Relaxed structures from a DFT study of these cases:
- an N vacancy with added F near the interface of Si3N4 on the polar faces of GaN
- an N vacancy near the interface of Si3N4 on the polar faces of GaN

They can include metastable forms and reference structures, such as a clean host or a free molecule. Learned potentials proposed many of the starting structures, and made any amorphous part.

A periodic cell (Ga75H21N145Si50, charge +2, net moment 1 μB), relaxed in HSE06:
291
Lattice="11.4786 0 0 -0.4415 11.4701 0 -0.2932 -0.2245 23.9293" pbc="T T T"
H 7.209 10.304 0.041
N 10.181 1.198 0.482
N -0.018 6.569 0.581
N 9.151 4.373 0.679
N 6.993 1.947 0.824
N 6.124 4.984 0.774
N 2.16 8.825 0.845
N 10.542 9.603 0.803
N 4.336 11.069 0.817
N 1.699 0.401 0.867
N 3.826 2.691 0.881
N 0.74 3.518 0.877
N 3.038 5.749 0.878
N 8.298 7.34 0.941
N 5.258 8.061 0.901
N 7.421 10.385 1.024
Ga 8.74 2.473 1.265
Ga 9.238 10.943 1.334
Ga 0.412 1.635 1.402
Ga 5.69 3.162 1.412
Ga 10.919 4.828 1.439
Ga 4.732 6.247 1.426
Ga 1.759 6.996 1.369
Ga 10.12 7.818 1.378
Ga 0.841 10.155 1.404
Ga 6.552 0.262 1.494
Ga 3.38 0.876 1.48
Ga 2.565 4.062 1.487
Ga 7.837 5.548 1.469
Ga 3.912 9.314 1.501
Ga 6.994 8.598 1.567
N 8.8 2.494 3.279
N 10.103 7.834 3.33
N 9.223 10.925 3.31
N 6.541 0.189 3.432
N 3.478 0.935 3.423
N 0.361 1.722 3.364
N 5.655 3.255 3.373
N 2.564 3.991 3.424
N 10.958 4.813 3.354
N 7.874 5.539 3.386
N 4.808 6.308 3.391
N 1.683 7.075 3.354
N 3.908 9.353 3.418
N 0.816 10.11 3.374
N 7.001 8.602 3.47
Ga 1.687 0.436 3.997
Ga 10.092 1.226 3.996
Ga 7.016 1.996 3.962
Ga 3.903 2.728 4.026
Ga 0.798 3.496 4.007
Ga 9.204 4.257 3.991
Ga 6.1 5.024 4.018
Ga 3.018 5.797 3.981
Ga -0.057 6.584 4.018
Ga 8.348 7.323 4.018
Ga 2.12 8.846 4.02
Ga 10.533 9.635 3.979
Ga 7.463 10.414 4.011
Ga 5.228 8.074 4.054
Ga 4.346 11.146 4.059
N 7.013 1.997 5.934
N 9.215 4.277 5.94
N 3.025 5.806 5.947
N 10.536 9.647 5.938
N 1.694 0.459 5.968
N 10.099 1.229 5.959
N 3.907 2.748 5.978
N 0.81 3.511 5.962
N 6.121 5.038 5.962
N -0.065 6.577 5.967
N 8.347 7.342 5.959
N 5.233 8.097 5.99
N 2.134 8.872 5.97
N 7.464 10.415 5.964
N 4.347 11.161 6.003
Ga 6.568 0.217 6.572
Ga 3.451 0.973 6.605
Ga 0.386 1.735 6.618
Ga 8.77 2.498 6.579
Ga 5.676 3.252 6.579
Ga 2.579 4.026 6.587
Ga 10.979 4.785 6.587
Ga 7.888 5.554 6.56
Ga 4.787 6.301 6.58
Ga 1.713 7.081 6.579
Ga 10.106 7.878 6.583
Ga 7.013 8.624 6.557
Ga 3.9 9.371 6.59
Ga 0.816 10.154 6.604
Ga 9.23 10.918 6.592
N 6.562 0.217 8.539
N 8.771 2.514 8.535
N 5.672 3.262 8.537
N 10.991 4.792 8.546
N 7.891 5.579 8.506
N 4.797 6.303 8.533
N 1.718 7.091 8.527
N 10.115 7.916 8.538
N 7.015 8.639 8.51
N 3.905 9.369 8.537
N 3.457 0.989 8.569
N 0.404 1.745 8.599
N 2.583 4.032 8.552
N 0.831 10.167 8.581
N 9.241 10.933 8.555
Ga 9.207 4.309 9.131
Ga 6.137 5.04 9.138
Ga -0.06 6.603 9.104
Ga 8.35 7.365 9.099
Ga 5.249 8.094 9.09
Ga 7.468 10.423 9.117
Ga 4.334 11.162 9.116
Ga 10.101 1.253 9.178
Ga 7.003 2.008 9.151
Ga 3.906 2.775 9.192
Ga 0.843 3.532 9.232
Ga 3.027 5.809 9.168
Ga 2.141 8.867 9.169
Ga 10.56 9.689 9.243
Ga 1.721 0.463 9.257
N -0.085 6.636 11.026
N 8.36 7.404 11.04
N 5.28 8.078 11.045
N 10.088 1.285 11.128
N 6.997 2.005 11.119
N 9.188 4.355 11.073
N 6.151 5.031 11.1
N 3.031 5.825 11.123
N 2.161 8.841 11.132
N 7.475 10.436 11.089
N 4.308 11.123 11.066
N 3.91 2.796 11.167
N 0.843 3.56 11.243
N 1.757 0.46 11.268
N 10.582 9.756 11.283
Ga 6.516 0.2 11.601
Ga 10.952 4.876 11.648
Ga 7.029 8.643 11.574
Ga 3.949 9.317 11.638
Ga 8.77 2.576 11.707
Ga 5.686 3.269 11.746
Ga 7.877 5.655 11.705
Ga 4.813 6.297 11.674
Ga 1.656 7.047 11.703
Ga 10.114 7.921 11.714
Ga 3.544 0.998 11.778
Ga 0.377 1.745 11.841
Ga 9.181 11.029 11.798
Ga 2.617 4.089 11.918
Ga 0.949 10.125 11.934
H 4.093 1.179 13.412
H 0.231 1.533 13.387
N 6.286 -0.017 13.458
N 8.815 2.923 13.588
N 10.723 5.187 13.586
N 5.063 6.213 13.596
N 1.348 7.086 13.62
N 10.019 7.858 13.627
N 7.034 8.636 13.6
N 4.064 8.754 13.634
N 8.046 5.88 13.654
N 5.623 3.209 13.829
N 2.982 4.34 13.803
N 9.02 -0.11 13.871
N 1.607 9.802 13.873
H -0.093 4.518 14.007
H 4.151 9.696 14.037
H 6.595 3.438 14.06
Si 9.065 4.58 14.091
Si 8.445 7.501 14.175
Si 5.46 7.741 14.19
Si 2.372 8.277 14.24
Si 7.034 10.46 14.156
Si 4.589 4.713 14.33
Si -0.241 6.813 14.255
Si 5.635 1.321 14.408
H 0.503 2.669 14.446
H 9.355 10.934 14.419
Si 8.768 1.605 14.716
N 0.57 3.404 15.153
Si 0.985 10.604 15.18
Si 2.178 3.986 15.285
N 7.181 1.49 15.42
N 1.67 0.788 15.506
N 9.173 4.315 15.749
N 10.789 10.646 15.655
N 4.812 0.576 15.83
N 10.127 1.779 15.841
N 2.922 7.789 15.85
N 6.732 10.278 15.84
N 3.352 2.872 15.93
N 5.683 7.825 15.903
N 8.462 7.926 15.871
N -0.398 6.781 16.015
Si 10.592 3.428 16.127
N 4.636 5.071 16.071
Si -0.006 0.808 16.252
Si 3.176 1.246 16.271
H 9.083 5.106 16.374
N 1.944 5.335 16.377
Si 6.516 0.309 16.499
Si 7.048 8.706 16.482
Si 3.41 6.225 16.617
N 1.432 9.896 16.771
Si 9.818 7.599 16.906
Si 2.719 8.929 17.046
Si 4.393 3.602 17.067
H 6.491 2.635 17.231
Si 0.474 5.722 17.185
Si -0.23 10.18 17.27
N 11.032 4.188 17.579
N 5.615 2.558 17.746
H 6.727 6.158 17.812
N 2.775 1.269 17.937
N 10.418 8.908 17.929
N 0.004 0.308 17.973
N 9.332 6.441 18.071
N 7.195 8.966 18.14
N 7.085 0.375 18.16
H 2.35 0.438 18.319
N 3.782 6.596 18.293
N 3.334 3.975 18.351
N 0.557 6.692 18.651
H 8.709 1.988 18.794
Si 7.839 6.024 18.776
Si 7.529 10.521 18.884
Si 2.63 2.586 19.015
Si 9.96 3.853 18.982
Si 3.631 8.161 18.96
Si 5.935 1.372 19.11
N 9.665 2.165 19.081
N 8.231 4.42 19.263
Si 10.5 0.701 19.418
Si 3.786 5.23 19.407
Si 10.494 6.452 19.368
N 9.141 10.695 19.465
Si 6.59 8.327 19.64
Si 10.192 9.261 19.644
N 2.206 8.503 19.847
N 5.03 0.031 19.869
N 4.922 8.498 19.924
N 1.171 2.83 19.952
N 5.302 4.702 20.14
N 10.789 4.89 20.062
N 7.394 6.941 20.214
Si 1.478 6.986 20.17
N 3.716 2.246 20.272
N 2.322 5.489 20.346
N 9.861 7.739 20.299
N 6.816 9.935 20.328
N 6.424 2.397 20.42
Si 7.022 4.021 20.405
N 2.159 0.203 20.542
Si 0.916 4.425 20.641
N 0.029 9.782 20.674
Si 1.774 9.949 20.761
Si 4.98 10.037 20.786
Si 3.78 0.639 20.867
Si 4.906 3.185 20.899
Si 1.151 1.486 21.116
H -0.34 10.634 21.121
N 11.023 0.855 21.186
Si 8.656 7.364 21.467
H 0.137 8.124 21.605
N 0.593 7.215 21.682
N 3.296 10.028 21.692
Si 7.379 10.139 21.957
N 7.301 4.3 22.135
N 8.426 0.296 22.186
N 0.618 4.716 22.34
N 8.227 8.736 22.335
N 9.453 5.984 22.367
N 5.651 10.263 22.409
H 7.617 0.823 22.525
N 4.13 0.955 22.52
Si 9.839 1.22 22.548
N 10.072 2.966 22.547
N 4.525 3.596 22.501
H 5.432 6.103 22.534
N 1.668 2.253 22.574
Si -0.282 6.127 22.721
Si 8.906 4.342 22.832
Si 5.757 4.727 22.961
Si 4.154 10.872 23.021
Si 3.41 2.385 23.097
Si 0.329 3.26 23.099
H 10.178 9.361 23.714
H 5.001 7.871 23.813
H 1.919 8.595 23.757
H 7.968 7.26 23.861

A periodic cell (Ga75H21N145Si50, charge +1), relaxed in HSE06:
291
Lattice="11.4786 0 0 -0.4415 11.4701 0 -0.2932 -0.2245 23.9293" pbc="T T T"
H 7.215 10.314 0.035
N 10.187 1.203 0.479
N -0.011 6.573 0.575
N 9.157 4.377 0.675
N 6.999 1.952 0.822
N 6.13 4.988 0.769
N 2.166 8.829 0.84
N 10.547 9.607 0.798
N 4.343 11.072 0.813
N 1.704 0.404 0.866
N 3.831 2.695 0.877
N 0.746 3.523 0.873
N 3.043 5.753 0.876
N 8.303 7.345 0.935
N 5.263 8.065 0.895
N 7.427 10.39 1.018
Ga 8.747 2.477 1.259
Ga 9.244 10.948 1.329
Ga 0.417 1.64 1.398
Ga 5.695 3.167 1.406
Ga 10.925 4.833 1.433
Ga 4.739 6.25 1.42
Ga 1.763 7 1.363
Ga 10.126 7.821 1.371
Ga 0.846 10.159 1.4
Ga 6.557 0.266 1.489
Ga 3.387 0.88 1.474
Ga 2.57 4.065 1.482
Ga 7.843 5.552 1.462
Ga 3.917 9.318 1.496
Ga 7 8.603 1.559
N 8.804 2.498 3.275
N 10.962 4.817 3.348
N 1.687 7.079 3.349
N 10.107 7.838 3.324
N 9.227 10.929 3.305
N 6.545 0.193 3.426
N 3.483 0.939 3.417
N 0.365 1.727 3.36
N 5.66 3.259 3.368
N 2.568 3.995 3.419
N 7.878 5.543 3.38
N 4.813 6.312 3.385
N 3.911 9.357 3.413
N 0.82 10.113 3.37
N 7.005 8.607 3.463
Ga 1.692 0.44 3.994
Ga 10.096 1.231 3.994
Ga 7.019 2.001 3.959
Ga 3.907 2.732 4.024
Ga 0.803 3.501 4.004
Ga 9.208 4.261 3.988
Ga 6.105 5.028 4.015
Ga 3.023 5.801 3.978
Ga -0.053 6.589 4.015
Ga 8.351 7.327 4.015
Ga 2.124 8.85 4.017
Ga 10.537 9.639 3.977
Ga 7.467 10.419 4.009
Ga 5.233 8.078 4.051
Ga 4.351 11.15 4.056
N 7.015 2.001 5.929
N 9.217 4.282 5.935
N 3.028 5.81 5.942
N 10.538 9.651 5.932
N 1.697 0.463 5.962
N 10.102 1.234 5.955
N 3.91 2.751 5.974
N 0.813 3.516 5.956
N 6.123 5.042 5.956
N -0.063 6.582 5.961
N 8.349 7.346 5.953
N 5.236 8.101 5.983
N 2.137 8.876 5.965
N 7.467 10.419 5.958
N 4.351 11.165 5.996
Ga 6.57 0.22 6.574
Ga 3.455 0.976 6.607
Ga 0.39 1.739 6.617
Ga 8.772 2.502 6.578
Ga 5.679 3.257 6.581
Ga 2.582 4.03 6.588
Ga 10.981 4.789 6.586
Ga 7.89 5.559 6.561
Ga 4.79 6.306 6.581
Ga 1.716 7.086 6.579
Ga 10.107 7.883 6.584
Ga 7.014 8.629 6.558
Ga 3.903 9.376 6.591
Ga 0.818 10.158 6.604
Ga 9.231 10.922 6.594
N 6.563 0.221 8.536
N 8.772 2.519 8.53
N 5.674 3.267 8.534
N 2.585 4.036 8.547
N 10.991 4.796 8.54
N 7.89 5.585 8.503
N 4.799 6.309 8.528
N 1.719 7.094 8.522
N 10.113 7.921 8.534
N 7.015 8.645 8.503
N 3.907 9.373 8.531
N 3.461 0.99 8.564
N 0.406 1.749 8.593
N 0.831 10.17 8.575
N 9.241 10.937 8.551
Ga 9.207 4.316 9.133
Ga 6.136 5.045 9.147
Ga -0.061 6.608 9.103
Ga 8.346 7.373 9.107
Ga 5.252 8.099 9.1
Ga 7.468 10.426 9.128
Ga 4.335 11.163 9.129
Ga 10.103 1.258 9.178
Ga 7.004 2.01 9.154
Ga 3.907 2.776 9.197
Ga 0.845 3.537 9.233
Ga 3.031 5.814 9.172
Ga 2.143 8.872 9.171
Ga 10.56 9.694 9.249
Ga 1.724 0.466 9.26
N -0.09 6.641 11.019
N 8.353 7.412 11.039
N 5.282 8.083 11.041
N 10.089 1.293 11.122
N 7 2.009 11.115
N 9.187 4.363 11.069
N 6.148 5.036 11.103
N 3.032 5.829 11.119
N 2.16 8.845 11.124
N 7.475 10.441 11.089
N 4.31 11.122 11.071
N 3.909 2.794 11.16
N 0.845 3.566 11.239
N 1.755 0.462 11.257
N 10.578 9.761 11.279
Ga 6.516 0.203 11.616
Ga 10.952 4.882 11.65
Ga 7.022 8.649 11.61
Ga 8.772 2.583 11.707
Ga 5.683 3.269 11.744
Ga 7.874 5.665 11.716
Ga 4.814 6.311 11.699
Ga 1.653 7.051 11.698
Ga 10.106 7.925 11.722
Ga 3.95 9.313 11.662
Ga 3.54 0.996 11.809
Ga 0.38 1.748 11.837
Ga 9.179 11.039 11.808
Ga 2.623 4.093 11.92
Ga 0.947 10.127 11.933
H 4.008 1.144 13.403
H 0.239 1.54 13.382
N 6.318 0.011 13.476
N 8.83 2.933 13.583
N 10.728 5.192 13.582
N 5.053 6.219 13.599
N 1.342 7.087 13.606
N 10.013 7.859 13.627
N 4.048 8.742 13.619
N 7.048 8.658 13.611
N 8.051 5.886 13.653
N 5.631 3.194 13.823
N 2.993 4.33 13.8
N 9.048 -0.089 13.851
N 1.592 9.802 13.863
H 6.603 3.436 14.043
H -0.085 4.527 14.006
Si 9.07 4.593 14.091
H 4.134 9.67 14.052
Si 8.433 7.52 14.198
Si 2.368 8.277 14.227
Si 7.066 10.464 14.177
Si 4.598 4.721 14.328
Si -0.244 6.821 14.252
Si 5.44 7.731 14.306
Si 5.699 1.342 14.445
H 0.523 2.681 14.448
H 9.375 10.952 14.406
Si 8.795 1.616 14.713
N 0.586 3.42 15.151
Si 0.995 10.609 15.177
Si 2.197 3.994 15.29
N 7.217 1.526 15.441
N 1.686 0.792 15.506
N 9.19 4.321 15.748
N 10.803 10.653 15.658
N 4.85 0.593 15.837
N 10.151 1.789 15.839
N 2.886 7.786 15.838
N 3.356 2.865 15.934
N 5.648 7.827 15.929
N 8.466 7.947 15.878
N 6.862 10.331 15.865
N -0.39 6.79 16.013
Si 10.612 3.44 16.125
N 4.642 5.047 16.065
Si 0.013 0.812 16.253
Si 3.198 1.242 16.27
H 9.093 5.113 16.371
N 1.974 5.346 16.379
Si 6.585 0.3 16.501
Si 6.966 8.68 16.458
Si 3.462 6.248 16.595
N 1.455 9.91 16.768
Si 9.808 7.613 16.893
Si 2.751 8.941 17.021
Si 4.399 3.601 17.063
H 6.485 2.62 17.211
Si 0.499 5.739 17.173
Si -0.211 10.18 17.268
N 11.05 4.197 17.578
N 5.626 2.573 17.758
H 6.731 6.154 17.806
N 2.795 1.262 17.94
N 10.439 8.909 17.93
N 0.019 0.311 17.975
N 9.342 6.448 18.067
N 7.187 8.966 18.13
N 7.11 0.389 18.174
H 2.371 0.431 18.32
N 3.794 6.598 18.289
N 3.344 3.972 18.353
N 0.57 6.695 18.65
H 8.727 1.989 18.769
Si 7.846 6.03 18.764
Si 3.645 8.167 18.943
Si 7.54 10.509 18.867
Si 2.641 2.584 19.013
Si 9.972 3.86 18.975
Si 5.954 1.377 19.105
N 9.677 2.169 19.079
N 8.243 4.426 19.262
Si 10.508 0.701 19.41
Si 3.792 5.236 19.396
Si 10.504 6.457 19.357
N 9.151 10.694 19.465
Si 6.593 8.328 19.622
Si 10.206 9.263 19.636
N 2.22 8.508 19.839
N 5.042 0.038 19.872
N 1.179 2.832 19.949
N 4.927 8.501 19.925
N 5.308 4.709 20.142
N 10.798 4.896 20.06
N 7.402 6.946 20.21
Si 1.49 6.992 20.16
N 3.713 2.252 20.285
N 2.332 5.493 20.344
N 9.875 7.742 20.297
N 6.827 9.936 20.323
N 6.429 2.404 20.423
Si 7.028 4.028 20.396
N 2.169 0.205 20.544
Si 0.925 4.431 20.631
N 0.041 9.783 20.674
Si 1.786 9.949 20.755
Si 4.995 10.039 20.778
Si 3.79 0.643 20.866
Si 4.913 3.191 20.895
Si 1.16 1.488 21.11
H -0.329 10.633 21.124
N 11.031 0.859 21.184
Si 8.662 7.369 21.455
H 0.148 8.128 21.599
N 0.608 7.22 21.68
N 3.306 10.028 21.692
Si 7.39 10.138 21.947
N 7.308 4.306 22.133
N 8.437 0.297 22.184
N 0.627 4.719 22.335
N 8.24 8.738 22.336
N 9.461 5.988 22.364
N 5.663 10.265 22.407
H 7.624 0.825 22.514
N 4.138 0.957 22.522
Si 9.848 1.223 22.538
N 10.078 2.97 22.545
N 4.534 3.598 22.501
H 5.436 6.109 22.532
N 1.674 2.254 22.573
Si -0.273 6.13 22.71
Si 8.913 4.348 22.825
Si 5.764 4.731 22.954
Si 4.164 10.871 23.014
Si 3.418 2.388 23.09
Si 0.336 3.263 23.092
H 10.181 9.364 23.709
H 5.006 7.877 23.807
H 1.924 8.599 23.751
H 7.976 7.267 23.854

A periodic cell (Ga75H21N145Si50, net moment 1 μB), relaxed in HSE06:
291
Lattice="11.4786 0 0 -0.4415 11.4701 0 -0.2932 -0.2245 23.9293" pbc="T T T"
H 7.209 10.314 0.034
N 10.178 1.2 0.479
N -0.018 6.572 0.572
N 9.149 4.375 0.675
N 6.992 1.951 0.828
N 6.123 4.988 0.769
N 2.159 8.827 0.837
N 10.539 9.605 0.796
N 4.335 11.068 0.812
N 1.696 0.402 0.872
N 3.822 2.694 0.876
N 0.737 3.521 0.87
N 3.036 5.752 0.881
N 8.296 7.343 0.934
N 5.256 8.063 0.894
N 7.419 10.389 1.018
Ga 8.743 2.475 1.253
Ga 9.236 10.948 1.325
Ga 0.407 1.64 1.394
Ga 5.686 3.167 1.401
Ga 10.918 4.833 1.427
Ga 4.734 6.248 1.417
Ga 1.754 6.998 1.358
Ga 10.119 7.817 1.366
Ga 0.838 10.156 1.397
Ga 6.547 0.263 1.484
Ga 3.382 0.878 1.469
Ga 2.561 4.062 1.477
Ga 7.837 5.55 1.459
Ga 3.91 9.317 1.494
Ga 6.993 8.602 1.556
N 8.799 2.497 3.274
N 10.957 4.816 3.346
N 1.682 7.078 3.347
N 10.101 7.836 3.321
N 9.222 10.927 3.303
N 6.539 0.191 3.424
N 3.478 0.937 3.415
N 0.359 1.725 3.359
N 5.653 3.259 3.367
N 2.562 3.993 3.417
N 7.873 5.542 3.379
N 4.808 6.311 3.384
N 3.906 9.354 3.411
N 0.815 10.11 3.368
N 7 8.605 3.461
Ga 1.686 0.438 3.99
Ga 10.091 1.229 3.993
Ga 7.014 1.999 3.956
Ga 3.902 2.73 4.022
Ga 0.797 3.499 4.002
Ga 9.204 4.26 3.985
Ga 6.1 5.026 4.014
Ga 3.017 5.799 3.975
Ga -0.059 6.587 4.014
Ga 8.346 7.326 4.013
Ga 2.119 8.847 4.016
Ga 10.531 9.637 3.975
Ga 7.461 10.418 4.007
Ga 5.228 8.077 4.05
Ga 4.345 11.148 4.055
N 7.012 2 5.926
N 9.214 4.281 5.933
N 3.025 5.808 5.939
N 10.534 9.649 5.93
N 1.694 0.461 5.959
N 10.098 1.231 5.953
N 3.906 2.75 5.972
N 0.81 3.515 5.954
N 6.12 5.041 5.955
N -0.066 6.581 5.96
N 8.345 7.345 5.952
N 5.233 8.1 5.982
N 2.134 8.874 5.963
N 7.464 10.418 5.956
N 4.348 11.163 5.994
Ga 6.567 0.219 6.576
Ga 3.452 0.974 6.609
Ga 0.387 1.737 6.618
Ga 8.769 2.501 6.578
Ga 5.675 3.256 6.581
Ga 2.579 4.028 6.589
Ga 10.978 4.788 6.588
Ga 7.887 5.558 6.563
Ga 4.787 6.305 6.583
Ga 1.713 7.084 6.581
Ga 10.104 7.881 6.587
Ga 7.011 8.629 6.561
Ga 3.9 9.375 6.593
Ga 0.815 10.155 6.605
Ga 9.229 10.92 6.596
N 6.562 0.221 8.534
N 8.772 2.519 8.527
N 5.672 3.267 8.531
N 2.584 4.035 8.546
N 10.991 4.795 8.539
N 7.889 5.584 8.503
N 4.798 6.308 8.527
N 1.719 7.093 8.521
N 10.112 7.919 8.534
N 7.014 8.645 8.503
N 3.906 9.373 8.529
N 3.459 0.987 8.561
N 0.405 1.748 8.589
N 0.829 10.165 8.57
N 9.241 10.934 8.55
Ga 9.207 4.315 9.137
Ga -0.06 6.607 9.109
Ga 8.345 7.372 9.113
Ga 5.25 8.1 9.106
Ga 7.467 10.427 9.134
Ga 4.334 11.162 9.138
Ga 10.102 1.255 9.18
Ga 7.004 2.011 9.155
Ga 3.905 2.772 9.202
Ga 0.845 3.534 9.238
Ga 6.134 5.045 9.152
Ga 3.029 5.813 9.178
Ga 2.143 8.871 9.18
Ga 1.722 0.459 9.263
Ga 10.562 9.692 9.258
N -0.086 6.639 11.021
N 8.352 7.41 11.041
N 5.284 8.085 11.041
N 10.09 1.289 11.119
N 7.003 2.016 11.111
N 9.19 4.363 11.07
N 6.149 5.036 11.104
N 3.033 5.829 11.121
N 2.163 8.844 11.123
N 7.475 10.445 11.091
N 4.313 11.124 11.073
N 1.747 0.451 11.242
N 3.909 2.791 11.156
N 0.847 3.562 11.238
N 10.581 9.757 11.281
Ga 6.515 0.212 11.619
Ga 7.023 8.652 11.619
Ga 8.777 2.581 11.711
Ga 5.678 3.268 11.745
Ga 10.957 4.881 11.658
Ga 7.875 5.664 11.726
Ga 4.815 6.314 11.705
Ga 1.657 7.054 11.715
Ga 10.109 7.922 11.729
Ga 3.951 9.316 11.678
Ga 3.524 0.989 11.831
Ga 0.385 1.74 11.837
Ga 9.185 11.036 11.818
Ga 2.627 4.09 11.927
Ga 0.956 10.12 11.964
H 3.871 1.108 13.398
H 0.247 1.523 13.378
N 6.355 0.067 13.483
N 8.856 2.924 13.585
N 10.736 5.189 13.585
N 5.064 6.224 13.598
N 1.345 7.082 13.614
N 10.015 7.853 13.627
N 7.058 8.672 13.609
N 4.058 8.753 13.612
N 8.059 5.879 13.661
N 5.65 3.204 13.825
N 2.996 4.336 13.801
N 9.077 -0.097 13.855
N 1.599 9.787 13.864
H 6.62 3.476 14.023
H -0.077 4.521 14.012
Si 9.086 4.587 14.097
H 4.123 9.668 14.076
Si 8.435 7.522 14.205
Si 7.08 10.477 14.179
Si 4.592 4.741 14.344
Si -0.238 6.821 14.261
Si 5.428 7.739 14.315
Si 2.38 8.26 14.27
H 9.4 10.934 14.411
Si 5.79 1.4 14.482
H 0.54 2.652 14.462
Si 8.843 1.608 14.723
N 0.591 3.415 15.138
Si 1.037 10.572 15.218
Si 2.197 3.994 15.295
N 1.707 0.775 15.514
N 7.279 1.542 15.473
N 9.206 4.3 15.749
N 10.832 10.62 15.678
N 4.903 0.676 15.828
N 2.919 7.777 15.839
N 10.19 1.766 15.851
N 3.355 2.871 15.938
N 5.673 7.835 15.926
N 8.473 7.954 15.88
N 6.879 10.345 15.866
N -0.405 6.778 16.017
Si 10.633 3.421 16.13
N 4.618 5.065 16.073
Si 0.039 0.765 16.274
Si 3.218 1.242 16.265
H 9.108 5.085 16.381
N 1.95 5.332 16.383
Si 6.6 0.308 16.511
Si 6.978 8.693 16.458
Si 3.409 6.278 16.599
Si 3.084 9.2 16.848
N 1.484 9.831 16.767
Si 9.807 7.612 16.902
Si 4.391 3.617 17.067
H 6.487 2.639 17.231
Si 0.489 5.738 17.177
Si -0.135 10.117 17.278
N 11.048 4.186 17.584
N 5.627 2.598 17.777
H 6.72 6.145 17.803
N 2.821 1.26 17.941
N 10.43 8.896 17.943
N 0.046 0.272 17.994
N 9.331 6.437 18.069
N 7.184 8.965 18.132
N 7.107 0.39 18.187
H 2.394 0.422 18.306
N 3.764 6.603 18.288
N 3.34 3.972 18.364
N 0.552 6.675 18.66
H 8.734 1.966 18.752
Si 7.834 6.024 18.762
Si 3.61 8.22 18.849
Si 7.532 10.502 18.877
Si 2.641 2.58 19.012
Si 9.966 3.847 18.974
Si 5.946 1.379 19.112
N 9.68 2.152 19.07
N 8.232 4.418 19.264
Si 10.515 0.68 19.397
Si 3.779 5.256 19.39
Si 10.491 6.447 19.363
N 9.139 10.687 19.475
Si 6.554 8.319 19.61
Si 10.195 9.255 19.635
N 2.202 8.521 19.814
N 5.039 0.042 19.883
N 1.174 2.831 19.948
N 4.891 8.499 19.899
N 10.78 4.882 20.069
Si 1.494 7.005 20.14
N 5.297 4.713 20.151
N 7.383 6.943 20.206
N 3.696 2.252 20.302
N 2.323 5.497 20.349
N 9.86 7.734 20.303
N 6.81 9.921 20.325
N 6.416 2.405 20.435
Si 7.012 4.03 20.393
N 2.159 0.202 20.542
Si 0.92 4.435 20.623
N 0.024 9.777 20.684
Si 1.772 9.94 20.734
Si 4.973 10.02 20.767
Si 3.78 0.638 20.869
Si 4.899 3.196 20.895
Si 1.153 1.486 21.105
H -0.344 10.623 21.137
N 11.024 0.857 21.186
Si 8.641 7.366 21.449
H 0.141 8.126 21.593
N 0.602 7.219 21.672
N 3.289 10.026 21.69
Si 7.371 10.124 21.945
N 7.299 4.307 22.135
N 8.426 0.284 22.187
N 0.618 4.717 22.335
N 8.222 8.727 22.346
N 9.45 5.987 22.367
N 5.647 10.25 22.408
H 7.612 0.819 22.502
N 4.126 0.951 22.529
Si 9.839 1.218 22.524
N 10.065 2.966 22.547
N 4.525 3.597 22.507
H 5.425 6.111 22.539
N 1.662 2.249 22.575
Si -0.28 6.131 22.697
Si 8.905 4.348 22.821
Si 5.756 4.731 22.95
Si 4.151 10.862 23.006
Si 3.407 2.384 23.085
Si 0.325 3.26 23.085
H 1.916 8.599 23.748
H 10.173 9.361 23.707
H 5 7.877 23.806
H 7.97 7.27 23.853
